Relaxed structures from a DFT study of interstitial Mn in GaAl7N8 (Cm)

They can include metastable forms and reference structures, such as a clean host or a free molecule. Learned potentials proposed many of the starting structures, and made any amorphous part.

A periodic cell (Al28Ga4MnN32, charge -2, atomic moments summing to 2.4 μB), relaxed in r2SCAN with forces of up to 0.25 eV/Å left:
65
Lattice="-5.0094 -6.2314 -5.3961 5.0094 -6.2314 5.3961 -5.0098 -6.2314 5.3975" pbc="T T T"
Al -4.958 -7.792 -2.699
N -4.356 -9.345 -1.853
Al -2.465 -9.358 -1.817
Al -7.507 -9.349 -1.807
N -4.404 -6.23 -1.818
Al -2.504 -6.212 -1.809
Al -2.42 -3.117 -1.822
N -6.95 -12.442 0.014
N -1.837 -12.415 -0.035
N -6.968 -9.347 -0.007
Ga -5.023 -9.31 -0.034
N -1.886 -9.348 -0.012
Al -5.011 -6.261 -0.026
N -1.958 -6.24 -0.013
Ga -0.025 -6.228 -0.012
N -1.815 -3.155 0.021
Al -5.06 -12.355 0.055
Al -7.522 -10.889 0.919
Al -2.507 -10.924 0.877
N 0.629 -10.886 0.89
N -4.396 -10.822 0.898
N -4.388 -7.768 0.879
Al -2.517 -7.797 0.864
N 0.605 -7.8 0.882
Al -2.498 -4.675 0.896
N 0.577 -4.679 0.945
N 0.626 -1.581 0.918
N -4.114 -13.483 1.163
Al -0.061 -7.813 2.632
N -6.928 -14 2.714
Al -4.995 -14.037 2.656
N -1.817 -14.045 2.738
N -6.86 -10.926 2.683
Al -4.975 -10.923 2.684
N -1.902 -10.925 2.674
Al 0.011 -10.908 2.665
Al -4.967 -7.78 2.662
N -1.944 -7.801 2.66
N -1.887 -4.674 2.71
Al 0.006 -4.668 2.707
N 0.729 -9.38 3.277
N -4.354 -6.239 3.544
N -4.382 -15.585 3.626
N -4.391 -12.452 3.605
Al -2.507 -12.486 3.569
Al -2.518 -9.374 3.565
N -4.423 -9.345 3.557
Al 2.54 -6.26 3.596
Al -2.479 -6.236 3.587
N 0.611 -6.193 3.575
Mn 0.887 -8.03 4.689
Al -4.992 -15.582 5.401
N -1.907 -12.485 5.381
Al -4.922 -9.367 5.391
N -2.205 -9.443 5.38
Ga -4.943 -6.228 5.365
Ga -0.26 -9.461 5.87
Al -2.513 -14.025 6.294
Al -2.568 -10.981 6.318
Al -2.481 -7.818 6.294
Al 2.641 -7.743 6.317
N 0.657 -11.124 6.376
N -1.83 -14.005 8.043
N -1.9 -10.933 8.097
Al 0.007 -10.899 8.098

A periodic cell (Al28Ga4MnN32, atomic moments summing to 2.7 μB), relaxed in r2SCAN with forces of up to 0.27 eV/Å left:
65
Lattice="-5.0094 -6.2314 -5.3961 5.0094 -6.2314 5.3961 -5.0098 -6.2314 5.3975" pbc="T T T"
Al -4.976 -7.786 -2.674
Al -2.334 -3.139 -1.874
N -4.365 -9.346 -1.837
Al -2.473 -9.347 -1.799
N -4.401 -6.214 -1.803
Al -2.5 -6.22 -1.81
N -6.942 -12.452 0.014
N -1.91 -12.448 0
N -6.963 -9.346 0.001
Ga -5.014 -9.332 -0.012
N -1.883 -9.343 -0.005
Al -5.004 -6.261 0
N -1.969 -6.225 -0.011
Ga -0.028 -6.2 -0.03
N -1.849 -3.138 0.015
Al -5.072 -12.375 0.052
N 0.611 -7.78 0.832
Al -7.527 -10.893 0.906
N -4.373 -10.884 0.912
Al -2.48 -10.895 0.897
N 0.617 -10.891 0.867
N -4.385 -7.77 0.896
Al -2.516 -7.793 0.866
Al -2.501 -4.666 0.907
N 0.583 -4.664 0.946
N 0.608 -1.584 0.94
Al -0.076 -7.772 2.547
Al 0.03 -10.906 2.645
N -6.891 -14.013 2.709
Al -4.983 -13.985 2.747
N -6.841 -10.948 2.668
Al -4.958 -10.907 2.689
N -1.876 -10.888 2.702
Al -4.957 -7.777 2.678
N -1.942 -7.789 2.665
N -1.899 -4.668 2.713
Al -0.006 -4.658 2.71
N -1.85 -14.02 2.756
N 0.79 -9.337 3.184
N -4.406 -15.579 3.588
Al -2.507 -15.577 3.6
N -4.354 -12.428 3.581
Al -2.468 -12.448 3.608
N -4.416 -9.341 3.592
Al -2.512 -9.345 3.593
N -4.361 -6.249 3.572
Al -2.484 -6.23 3.596
N 0.603 -6.216 3.579
Al 2.543 -6.231 3.589
Mn 0.936 -8.1 4.608
Al -4.991 -15.578 5.382
N -1.896 -12.462 5.405
Al -4.958 -9.357 5.414
N -2.123 -9.399 5.449
Ga -4.986 -6.244 5.386
Ga -0.242 -9.566 5.59
Al -2.503 -14.018 6.297
Al -2.565 -10.97 6.347
Al -2.518 -7.776 6.323
N 0.614 -11.043 6.397
Al 2.628 -7.769 6.364
N 0.717 -7.569 6.46
N -1.822 -13.989 8.06
N -1.885 -10.906 8.109
Al 0.01 -10.934 8.148

A periodic cell (Al28Ga4MnN32, charge +2, atomic moments summing to 0.9 μB), relaxed in r2SCAN with forces of up to 0.20 eV/Å left:
65
Lattice="-5.0094 -6.2314 -5.3961 5.0094 -6.2314 5.3961 -5.0098 -6.2314 5.3975" pbc="T T T"
Al -4.881 -7.622 -2.597
N -4.436 -9.358 -1.899
Al -2.488 -9.36 -1.813
Al -2.466 -6.21 -1.797
Al -2.471 -3.127 -1.811
N -4.365 -6.14 -1.746
N -6.968 -9.359 0.015
Ga -5.031 -9.359 -0.003
N -1.916 -9.359 -0.015
Al -0.005 -9.359 0.007
N -1.94 -6.25 -0.007
N -1.858 -3.127 0.026
N -4.392 -10.958 0.873
Al -7.51 -10.921 0.912
Al -2.498 -10.91 0.886
N 0.619 -10.889 0.922
N -4.392 -7.76 0.873
Al -2.498 -7.808 0.885
N 0.619 -7.828 0.921
Al -2.545 -4.737 0.874
N 0.567 -4.614 0.937
N 0.567 -1.64 0.938
Mn -0.772 -3.127 1.791
Al -4.988 -10.936 2.644
Al -4.988 -7.782 2.644
N -1.853 -14.06 2.689
N -6.938 -14.02 2.699
Al -5.025 -14.036 2.713
N -6.878 -10.91 2.699
N -1.877 -10.926 2.679
Al 0.016 -10.88 2.695
N -1.877 -7.791 2.678
Al 0.016 -7.837 2.695
N -1.854 -4.656 2.689
Al 0.128 -4.863 2.799
N -4.375 -12.475 3.548
N -4.355 -9.359 3.463
Al -2.46 -9.358 3.54
N -4.375 -6.243 3.549
N -4.435 -15.591 3.604
Al -2.484 -12.466 3.59
N 0.644 -9.359 3.576
Al -2.484 -6.252 3.589
N 0.644 -6.346 3.649
Al 2.543 -6.277 3.599
Al -2.56 -15.59 3.66
Al -4.861 -9.358 5.182
Ga -5.015 -12.489 5.386
N -1.916 -12.469 5.394
Al -0.008 -12.446 5.42
N -1.987 -9.359 5.373
Ga -0.015 -9.358 5.396
Al -0.008 -6.272 5.419
N -1.916 -6.249 5.394
N 3.07 -6.236 5.389
Al -2.501 -14.029 6.308
Al -2.5 -10.914 6.296
N 0.597 -10.934 6.338
Al -2.499 -7.804 6.296
N 0.597 -7.783 6.338
Al 2.464 -7.749 6.27
N -1.869 -14.039 8.095
N -1.928 -10.929 8.095
Al -0.016 -10.914 8.109
Ga -0.006 -12.46 10.783

A periodic cell (Al28Ga4MnN32, charge +2, atomic moments summing to 2.8 μB), relaxed in r2SCAN with forces of up to 0.19 eV/Å left:
65
Lattice="-5.0094 -6.2314 -5.3961 5.0094 -6.2314 5.3961 -5.0098 -6.2314 5.3975" pbc="T T T"
Al -4.85 -7.626 -2.644
N -4.433 -9.35 -1.904
Al -2.482 -9.358 -1.813
Al -2.467 -6.214 -1.801
N -4.367 -6.147 -1.757
Al -2.468 -3.13 -1.811
N -6.968 -9.355 0.023
Ga -5.029 -9.351 -0.008
N -1.917 -9.359 -0.014
Al -0.012 -9.349 0.014
N -1.942 -6.258 -0.01
N -1.856 -3.126 0.026
Al -7.505 -10.92 0.915
N -4.388 -10.949 0.874
Al -2.496 -10.91 0.888
N 0.624 -10.873 0.92
N -4.392 -7.758 0.874
Al -2.5 -7.812 0.889
N 0.615 -7.815 0.922
Al -2.578 -4.767 0.868
N 0.564 -4.597 0.934
N 0.637 -1.58 0.904
Mn -0.871 -3.19 1.825
Al -4.986 -10.931 2.649
Al -4.991 -7.785 2.644
N -1.852 -14.07 2.684
N -6.932 -14.021 2.7
Al -5.026 -14.033 2.711
N -6.876 -10.913 2.701
N -1.874 -10.933 2.68
Al 0.019 -10.881 2.692
N -1.877 -7.802 2.682
Al 0.015 -7.836 2.697
N -1.894 -4.708 2.718
Al 0.153 -4.865 2.803
N -4.373 -12.476 3.546
N -4.354 -9.356 3.469
Al -2.46 -9.366 3.54
N -4.388 -6.246 3.545
N -4.451 -15.59 3.606
Al -2.482 -12.472 3.588
N 0.648 -9.36 3.574
Al -2.499 -6.276 3.604
Al 2.554 -6.28 3.603
Al -2.592 -15.605 3.689
N 0.657 -6.349 3.651
Al -4.833 -9.313 5.2
Ga -5.004 -18.676 5.384
Ga -5.016 -12.474 5.382
N -1.921 -12.47 5.393
Al -0.016 -12.455 5.407
N -1.981 -9.357 5.371
Ga -0.015 -9.356 5.39
Al 0.001 -6.262 5.417
N -1.894 -6.237 5.393
N 3.075 -6.235 5.395
Al -2.505 -14.025 6.313
Al -2.496 -10.909 6.294
N 0.58 -10.938 6.329
Al -2.471 -7.786 6.288
N 0.596 -7.781 6.336
Al 2.462 -7.748 6.268
N -1.869 -14.043 8.096
N -1.931 -10.931 8.095
Al -0.019 -10.919 8.106

A periodic cell (Al28Ga4MnN32, charge +2, atomic moments summing to 4.6 μB), relaxed in r2SCAN with forces of up to 0.15 eV/Å left:
65
Lattice="-5.0094 -6.2314 -5.3961 5.0094 -6.2314 5.3961 -5.0098 -6.2314 5.3975" pbc="T T T"
Al -4.82 -7.657 -2.618
N -4.382 -9.357 -1.865
Al -2.462 -9.358 -1.798
N -4.358 -6.154 -1.755
Al -2.458 -6.215 -1.804
Al -2.477 -3.128 -1.836
N -6.959 -9.359 0.03
Ga -5.013 -9.358 -0.003
N -1.903 -9.359 -0.001
Al -0.009 -9.359 0.025
N -1.935 -6.265 -0.013
N -1.887 -3.127 -0.019
Al -2.602 -4.788 0.843
N -4.386 -10.956 0.885
Al -7.507 -10.926 0.916
Al -2.496 -10.902 0.892
N 0.625 -10.889 0.921
N -4.386 -7.761 0.884
Al -2.495 -7.815 0.892
N 0.624 -7.828 0.92
N 0.621 -4.639 0.923
N 0.621 -1.615 0.923
Mn -1.036 -3.131 1.79
N -6.928 -14.022 2.699
Al -5.028 -14.027 2.715
N -1.879 -14.024 2.707
N -6.877 -10.913 2.695
Al -4.988 -10.931 2.654
N -1.874 -10.924 2.682
Al 0.017 -10.89 2.693
Al -4.987 -7.788 2.653
N -1.874 -7.793 2.681
Al 0.017 -7.827 2.692
N -1.882 -4.694 2.708
Al 0.198 -4.827 2.779
N -4.351 -9.359 3.478
Al -2.455 -9.359 3.538
N -4.458 -15.591 3.61
N -4.38 -12.472 3.551
Al -2.49 -12.449 3.6
N 0.64 -9.358 3.563
Al -2.491 -6.269 3.6
N 0.652 -6.333 3.642
Al 2.552 -6.273 3.592
N -4.381 -6.246 3.551
Al -2.609 -15.59 3.715
Al -4.799 -9.358 5.22
Ga -5.003 -12.484 5.391
N -1.906 -12.477 5.392
Al -0.014 -12.469 5.405
N -1.979 -9.358 5.369
Ga -0.019 -9.359 5.378
Ga -5.002 -6.233 5.392
N -1.906 -6.241 5.392
Al -0.014 -6.249 5.406
N 3.075 -6.22 5.384
Al 2.41 -7.698 6.24
Al -2.498 -14.024 6.311
Al -2.472 -10.921 6.292
N 0.568 -10.943 6.328
Al -2.473 -7.796 6.292
N 0.57 -7.775 6.328
N -1.867 -14.037 8.091
N -1.92 -10.928 8.096
Al -0.019 -10.924 8.111

A periodic cell (Al28Ga4MnN32, charge +4, atomic moments summing to 2.8 μB), relaxed in r2SCAN with forces of up to 0.12 eV/Å left:
65
Lattice="-5.0094 -6.2314 -5.3961 5.0094 -6.2314 5.3961 -5.0098 -6.2314 5.3975" pbc="T T T"
Al -5.075 -7.756 -2.675
N -4.312 -9.391 -1.949
N -4.384 -6.26 -1.834
Al -2.503 -6.223 -1.806
Al -2.352 -9.317 -1.575
Al -4.904 -6.391 -0.073
Al -0.174 -3.115 -0.112
N -6.877 -12.374 -0.039
Al -4.978 -12.428 0.001
Ga -0.02 -12.447 0
Ga -5.016 -9.385 0.048
N -6.948 -9.35 -0.018
Ga 0.001 -6.251 0.006
N -1.978 -6.236 0.022
N -2.03 -3.118 -0.008
N -1.843 -9.36 0.137
Al 0.047 -9.35 0.073
Al -7.507 -10.881 0.913
N -4.368 -10.94 0.926
N 0.624 -10.913 0.947
N -4.346 -7.822 0.925
Al -2.576 -4.684 0.896
Al -2.486 -10.924 0.973
Al -2.469 -7.804 0.986
N 0.622 -7.798 0.951
N 0.474 -4.556 0.983
N 0.693 -1.729 0.957
N -6.947 -14.08 2.69
Al -5.005 -14.025 2.73
N -1.924 -14.04 2.682
N -6.909 -10.918 2.696
Al -5.017 -10.919 2.698
Al -0.015 -10.923 2.719
Al -5.027 -7.807 2.688
Al -0.019 -7.8 2.718
N -2.023 -4.675 2.695
N -1.907 -10.92 2.765
N -1.914 -7.809 2.78
Al -0.169 -4.772 2.775
N -4.45 -15.567 3.643
Al -2.545 -15.565 3.606
N -4.41 -12.468 3.584
Al -2.512 -12.486 3.6
N -4.458 -9.358 3.593
Al -2.569 -9.374 3.615
N 0.595 -9.36 3.553
Al 2.489 -9.35 3.552
N -4.422 -6.258 3.581
Al 2.459 -6.252 3.587
Al -2.533 -6.246 3.603
N 0.573 -6.244 3.606
N -1.805 -12.592 5.334
Ga 0.083 -9.266 5.361
N 3.057 -6.239 5.398
N -2.032 -9.363 5.509
Al -1.645 -11.06 6.222
Al -2.499 -14.032 6.304
N 0.403 -10.973 6.311
Al 2.464 -7.779 6.304
N 0.565 -7.734 6.341
Al -2.358 -7.603 6.251
Mn -3.368 -9.564 7.084
N -1.907 -14.008 8.089
N -1.961 -10.837 8.069
Al 0.066 -10.896 8.196

A periodic cell (Al28Ga4MnN32, charge +3, atomic moments summing to 1.9 μB), relaxed in r2SCAN with forces of up to 0.24 eV/Å left:
65
Lattice="-5.0094 -6.2314 -5.3961 5.0094 -6.2314 5.3961 -5.0098 -6.2314 5.3975" pbc="T T T"
Al -4.962 -7.724 -2.711
N -4.428 -9.305 -1.843
Al -2.52 -9.324 -1.825
N -4.388 -6.189 -1.814
Al -2.497 -6.22 -1.745
Mn -8.306 -10.902 -0.882
N -6.967 -12.379 -0.026
Al -4.988 -12.428 0
N -7.031 -9.386 -0.049
Ga -4.997 -9.326 -0.004
N -1.929 -9.327 -0.032
Al -0.066 -9.245 0.025
N -1.96 -6.21 0.05
Ga -0.011 -6.197 0.007
Al 0.001 -3.098 0.014
N -1.906 -3.073 0.05
N 0.681 -10.855 0.827
N -4.435 -10.907 0.938
Al -2.528 -10.866 0.89
Al -2.528 -7.789 0.874
N 0.624 -7.786 0.912
N -4.423 -7.731 0.92
Al -2.534 -4.638 0.902
N 0.586 -4.618 0.936
N 0.627 -1.571 0.917
Al -7.344 -10.887 1.134
N -1.846 -13.872 2.62
N -1.847 -7.875 2.628
N -6.901 -13.991 2.707
Al -5.01 -13.977 2.697
N -1.875 -10.869 2.66
Al 0.02 -10.877 2.697
Al -5.006 -7.771 2.7
Al 0.048 -7.801 2.679
Al 0.003 -4.64 2.711
N -6.843 -10.881 2.841
Al -4.955 -10.879 2.755
N -1.975 -4.632 2.793
Al -2.374 -15.333 3.472
N 0.658 -9.336 3.538
Al -2.329 -6.403 3.493
N -4.349 -15.609 3.618
N -4.364 -12.455 3.574
Al -2.475 -12.389 3.587
Al -2.502 -9.355 3.583
N -4.399 -9.3 3.613
Al 2.541 -9.3 3.65
N 0.543 -6.214 3.588
Al 2.462 -6.198 3.558
N -4.32 -6.141 3.59
N -1.904 -12.441 5.382
Al -0.003 -12.432 5.376
N -1.957 -9.315 5.377
Ga -0.014 -9.324 5.364
Ga 4.906 -6.305 5.433
N 3.012 -6.188 5.356
Al -2.513 -13.976 6.294
Al -2.525 -10.88 6.279
N 0.6 -10.907 6.291
Al -2.508 -7.778 6.304
N 0.581 -7.734 6.313
Al 2.472 -7.738 6.266
Al -0.07 -10.876 8.003
N -1.891 -13.987 8.095
N -1.929 -10.879 8.077

A periodic cell (Al28Ga4MnN32, charge +2, atomic moments summing to 0.9 μB), relaxed in r2SCAN with forces of up to 0.19 eV/Å left:
65
Lattice="-5.0094 -6.2314 -5.3961 5.0094 -6.2314 5.3961 -5.0098 -6.2314 5.3975" pbc="T T T"
Al -5.014 -7.77 -2.707
Al -2.367 -9.156 -1.917
N -4.351 -9.36 -1.845
N -4.409 -6.228 -1.802
Al -2.512 -6.182 -1.823
Al -2.484 -3.135 -1.817
Mn -3.296 -10.889 -0.915
N -2.012 -12.409 -0.036
N -1.959 -9.372 -0.03
N -7.001 -9.343 -0.043
Ga -5.084 -9.26 0.013
N -1.964 -6.218 -0.028
N -1.907 -3.096 -0.021
Al -7.537 -10.894 0.882
N -4.361 -10.918 0.869
N 0.578 -10.859 0.921
Al -2.514 -7.764 0.892
N 0.582 -7.805 0.904
N -4.392 -7.734 0.905
Al -2.526 -4.654 0.875
N 0.597 -4.629 0.884
N 0.587 -1.568 0.906
Al -2.389 -10.89 1.103
N -6.869 -13.901 2.627
Al -0.059 -4.656 2.612
Al -4.973 -13.971 2.671
N -1.902 -14.011 2.691
N -6.9 -10.893 2.661
Al -5.002 -10.889 2.685
Al 0.04 -10.886 2.729
Al -4.973 -7.802 2.675
N -1.904 -7.776 2.692
Al -0.009 -7.783 2.687
N -1.929 -4.653 2.669
N -1.849 -10.884 2.812
N -4.364 -12.434 3.534
Al 2.602 -6.4 3.477
N -4.422 -6.224 3.542
N -4.465 -15.554 3.578
Al -2.546 -15.569 3.557
Al -2.479 -12.464 3.632
N -4.401 -9.341 3.575
Al -2.507 -9.314 3.629
N 0.636 -9.317 3.557
Al -2.516 -6.209 3.565
N 0.623 -6.191 3.587
Ga -5.015 -18.671 5.38
Al -5.012 -15.57 5.387
N -1.911 -12.46 5.426
Ga -5.028 -12.445 5.36
Al -0.004 -12.442 5.394
Al -5.014 -9.332 5.37
N -1.964 -9.321 5.422
Ga -0.013 -9.337 5.389
Al -0.052 -6.272 5.409
N -1.928 -6.205 5.36
Al -2.535 -14.027 6.26
Al -2.533 -10.894 6.285
N 0.586 -10.92 6.315
N 0.616 -7.752 6.299
Al 2.494 -7.787 6.286
Al -2.528 -7.745 6.261
N -1.858 -14.103 8.021
N -1.961 -10.896 8.137
Al -0.009 -10.894 8.09

A periodic cell (Al28Ga4MnN32, charge +1), relaxed in r2SCAN with forces of up to 0.35 eV/Å left:
65
Lattice="-5.0094 -6.2314 -5.3961 5.0094 -6.2314 5.3961 -5.0098 -6.2314 5.3975" pbc="T T T"
Al -5.039 -7.826 -2.729
N -4.394 -9.362 -1.858
Al -2.462 -6.417 -1.928
N -4.416 -6.279 -1.857
Al -2.506 -9.395 -1.825
Mn -3.332 -4.694 -0.931
N -6.996 -9.356 0.001
Ga -5.044 -9.369 -0.026
N -1.926 -9.366 -0.027
Al -5.045 -6.28 -0.021
N -2.025 -6.229 -0.043
N -1.969 -3.164 -0.043
N -4.433 -10.956 0.897
Al -7.556 -10.93 0.877
Al -2.534 -10.924 0.873
N 0.581 -10.898 0.874
N -4.418 -7.787 0.888
Al -2.54 -7.818 0.874
N 0.575 -7.824 0.88
N 0.569 -4.662 0.897
N 0.577 -1.623 0.886
Al -2.455 -4.697 1.066
N -6.885 -14.129 2.622
Al -0.04 -10.92 2.632
Al -4.993 -14.069 2.66
N -1.929 -14.051 2.675
N -6.976 -10.931 2.703
Al -5.041 -10.927 2.672
N -1.925 -10.92 2.663
Al -4.995 -7.778 2.66
N -1.931 -7.806 2.674
Al -0.03 -7.796 2.661
Al 0.018 -4.691 2.702
N -1.871 -4.692 2.777
N -4.428 -12.489 3.518
Al -2.549 -9.374 3.547
N 0.627 -9.335 3.491
Al 2.575 -9.207 3.463
N -4.391 -6.243 3.538
N -4.424 -15.609 3.573
Al -2.529 -15.59 3.604
Al -2.522 -12.477 3.551
N -4.465 -9.361 3.559
Al -2.506 -6.263 3.612
N 0.577 -6.257 3.576
Al 2.474 -6.224 3.563
N -1.929 -12.468 5.345
N -1.985 -9.384 5.341
Al -5.03 -15.597 5.367
Ga -5.047 -12.473 5.354
Al -5.04 -9.375 5.361
Ga -0.049 -9.338 5.372
N -1.927 -6.266 5.402
Al -0.019 -6.254 5.378
N 3.026 -6.254 5.359
Ga 4.975 -6.257 5.362
Al -2.536 -14.006 6.247
Al -2.536 -7.836 6.249
N 0.614 -10.967 6.325
Al -2.535 -10.931 6.265
N 0.599 -7.778 6.284
Al 2.477 -7.811 6.271
N -1.878 -13.945 8.017
N -1.924 -10.928 8.058
Al -0.025 -10.929 8.082

A periodic cell (Al28Ga4MnN32, charge -2, atomic moments summing to 2.9 μB), relaxed in r2SCAN with forces of up to 0.23 eV/Å left:
65
Lattice="-5.0094 -6.2314 -5.3961 5.0094 -6.2314 5.3961 -5.0098 -6.2314 5.3975" pbc="T T T"
Al -5.025 -7.784 -2.66
N -4.401 -9.345 -1.834
Al -2.512 -9.344 -1.798
N -4.456 -6.22 -1.793
Al -2.553 -6.159 -1.798
Ga -0.017 -12.433 0.009
N -6.991 -9.345 0.005
Ga -5.046 -9.346 -0.014
N -1.9 -9.344 0.001
Al 0.001 -9.345 0.038
Ga -0.019 -6.256 0.004
N -1.934 -6.244 -0.032
N -1.795 -3.109 0.063
N -4.395 -10.929 0.838
Al -2.53 -10.914 0.841
N -4.397 -7.763 0.842
Al -2.532 -7.774 0.839
Al -7.515 -10.93 0.896
Al -2.423 -4.707 0.926
N 0.612 -10.856 0.965
N 0.61 -7.831 0.962
N 0.532 -4.728 0.983
N 0.534 -1.499 0.984
N -6.793 -11.022 2.589
Al -4.91 -11.001 2.622
N -2.016 -10.987 2.617
Al -4.916 -7.692 2.625
N -2.019 -7.702 2.615
N -6.993 -13.981 2.75
Al -5.07 -14.043 2.703
Al -0.076 -10.926 2.719
Al -0.083 -7.762 2.713
N -1.895 -4.652 2.749
Al -0.018 -4.673 2.735
N -1.892 -14.036 2.753
Al -6.723 -9.352 3.465
N -4.766 -9.347 3.47
N -4.433 -15.577 3.649
Al -2.542 -15.576 3.601
N -4.389 -12.505 3.595
Al -2.52 -12.485 3.6
Al -2.138 -9.345 3.552
Al 2.457 -6.298 3.598
N -4.391 -6.188 3.598
Al -2.522 -6.204 3.597
N 0.552 -6.239 3.599
N -0.216 -9.342 3.661
Mn 1.38 -9.336 4.625
N -2.717 -9.346 5.272
N -1.915 -12.423 5.391
Al 0.003 -12.433 5.398
Al -4.698 -9.345 5.385
N -1.913 -6.268 5.387
Al 0.006 -6.259 5.395
N 3.077 -6.211 5.364
Ga -0.403 -9.348 6.068
Al -2.507 -13.993 6.295
Al -2.582 -10.895 6.327
Al -2.578 -7.796 6.325
Al 2.595 -7.745 6.329
N 0.736 -11.093 6.421
N 0.744 -7.598 6.416
N -1.791 -13.907 7.992
N -1.984 -10.939 8.148
Al -0.061 -10.882 8.104

A periodic cell (Al28Ga4MnN32, charge -2, atomic moments summing to 0.9 μB), relaxed in r2SCAN with forces of up to 0.27 eV/Å left:
65
Lattice="-5.0094 -6.2314 -5.3961 5.0094 -6.2314 5.3961 -5.0098 -6.2314 5.3975" pbc="T T T"
Al -5.024 -7.786 -2.659
N -4.397 -9.344 -1.832
Al -2.508 -9.345 -1.797
N -4.453 -6.221 -1.795
Al -2.552 -6.16 -1.796
Ga -0.016 -12.442 0.005
N -6.99 -9.346 0.004
Ga -5.045 -9.346 -0.013
N -1.901 -9.345 0.003
Al 0.001 -9.346 0.035
N -1.935 -6.242 -0.029
Ga -0.019 -6.248 0.004
N -1.798 -3.111 0.079
N -4.4 -10.928 0.845
Al -2.533 -10.916 0.842
N -4.399 -7.763 0.844
Al -2.534 -7.773 0.842
Al -7.514 -10.929 0.895
N 0.613 -7.828 0.95
Al -2.422 -4.701 0.928
N 0.614 -10.863 0.951
N 0.541 -4.725 0.985
N 0.542 -1.504 0.986
N -6.814 -11.008 2.598
Al -4.93 -10.993 2.627
N -2.011 -10.99 2.615
Al -4.929 -7.699 2.626
N -2.012 -7.701 2.616
Al -5.064 -14.037 2.707
Al -0.077 -10.941 2.697
Al -0.077 -7.748 2.696
Al -0.017 -4.67 2.735
N -6.988 -13.98 2.753
N -1.891 -14.035 2.754
N -1.893 -4.654 2.752
Al -6.753 -9.344 3.5
N -4.784 -9.346 3.477
Al -2.119 -9.346 3.546
N -4.432 -15.578 3.647
Al -2.54 -15.576 3.599
N -4.393 -12.496 3.594
Al -2.523 -12.483 3.599
N -0.192 -9.345 3.608
Al 2.455 -6.302 3.601
N -4.391 -6.197 3.596
Al -2.521 -6.207 3.599
N 0.554 -6.235 3.598
Mn 1.329 -9.322 4.629
N -2.704 -9.347 5.264
N -1.912 -12.424 5.39
Al 0.006 -12.432 5.397
Al -4.695 -9.346 5.384
N -1.91 -6.268 5.39
Al 0.008 -6.259 5.395
N 3.078 -6.213 5.366
Ga -0.394 -9.348 6.094
Al -2.505 -13.994 6.291
Al -2.574 -10.896 6.326
Al -2.571 -7.798 6.325
Al 2.594 -7.752 6.328
N 0.741 -11.097 6.423
N 0.748 -7.593 6.421
N -1.803 -13.913 7.992
Al -0.056 -10.89 8.107
N -1.979 -10.943 8.15

A periodic cell (Al28Ga4MnN32, charge +4, atomic moments summing to 2.8 μB), relaxed in r2SCAN with forces of up to 0.27 eV/Å left:
65
Lattice="-5.0094 -6.2314 -5.3961 5.0094 -6.2314 5.3961 -5.0098 -6.2314 5.3975" pbc="T T T"
Al -5.038 -7.792 -2.681
N -4.425 -9.341 -1.833
Al -2.527 -9.341 -1.838
N -4.423 -6.231 -1.815
Al -2.544 -6.247 -1.817
Al -2.304 -3.112 -1.562
Ga -4.991 -9.342 -0.009
N -1.964 -9.343 -0.025
N -1.962 -6.227 -0.008
Ga -0.03 -6.177 -0.031
Ga -0.031 -0.045 -0.032
N -7.054 -9.341 0.092
Al 0.048 -3.11 0.059
N -1.846 -3.111 0.15
Al -7.31 -11.109 0.776
N -4.471 -10.95 0.904
Al -2.559 -10.895 0.87
Al -2.557 -7.79 0.871
N -4.469 -7.736 0.905
N 0.617 -4.665 0.94
N 0.615 -1.555 0.941
N 0.68 -10.783 0.955
N 0.682 -7.902 0.956
Al -2.499 -4.681 0.964
Mn 1.647 -9.345 1.775
N -6.927 -14.003 2.675
Al -5.036 -14.012 2.675
Al -0.112 -10.989 2.734
Al -5.005 -10.887 2.691
N -1.957 -10.883 2.655
N -6.99 -10.827 2.651
Al -5.007 -7.797 2.691
N -1.957 -7.802 2.656
Al -0.113 -7.698 2.734
Al -0.024 -4.661 2.716
N -1.927 -14.01 2.755
N -1.922 -4.676 2.752
N 0.689 -9.343 3.444
N -4.45 -15.573 3.562
Al -2.565 -15.577 3.584
N -4.433 -12.453 3.551
Al -2.535 -12.429 3.559
N -4.481 -9.342 3.615
Al -2.559 -9.343 3.572
Al -2.535 -6.254 3.557
N -4.433 -6.231 3.551
N 0.587 -6.225 3.581
Al 2.465 -6.202 3.58
Al -5.127 -15.573 5.27
N -1.862 -12.33 5.314
N -1.95 -9.342 5.348
N -1.862 -6.355 5.313
Al 0.039 -12.411 5.366
Ga -0.018 -9.344 5.429
Al 0.04 -6.277 5.366
N 3.047 -6.228 5.389
Al -2.302 -13.806 6.175
Al -2.507 -10.865 6.289
N 0.63 -10.914 6.297
Al -2.509 -7.82 6.288
N 0.629 -7.774 6.299
Al 2.511 -7.773 6.361
N -1.983 -14.088 8.051
N -1.915 -10.91 8.073
Al -0.024 -10.903 8.069
